r2SCAN meta-GGA gives Li₁₀Sc₃TeBr₁₇ in P2/m a density of 3.64 g/cm³, an energy above competing phases of 21 meV/atom and a cohesive energy of 3.47 eV/atom. anisotropic Eliashberg theory in r2SCAN gives indium(II) telluride in Fm3̄m a superconducting temperature by anisotropic Eliashberg theory in r2SCAN of 3.4 K. In experiments on it, the superconducting temperature is 3.5 K (NaCl type, metastable, retained from high pressure, approximate). r2SCAN meta-GGA predicts that intermetallic Y₃In in Pm3̄m has a magnetic moment of 0.44 μB/atom. r2SCAN meta-GGA gives Ba₅Nb₈O₁₈ (barium niobium oxide) in P4/mmm a share of sunlight that a flat surface absorbs of 61 %, a transmittance of daylight through a film 200 nm thick of 1 % and a ratio of the second-greatest to the greatest of the three principal plasma energies of 1. HSE06 hybrid DFT predicts that LiRaF3 in Pm-3m has a calculated least direct gap of 9.09 eV, a density of 7.05 g/cm³ and an energy above competing phases of 11 meV/atom. r2SCAN, of the electrons alone, at long wavelengths gives Li₃La₃W₂O₁₂ (lithium lanthanum tungsten oxide) in P1 a refractive index of 2.089 and a birefringence of 0.053. HSE06 hybrid DFT predicts that CsNaV2O6 in C2/c has a calculated least direct gap of 4.80 eV. r2SCAN+D4 predicts that mercuric molybdate in I4₁/amd has a magnetic moment of 0.00 μB/atom.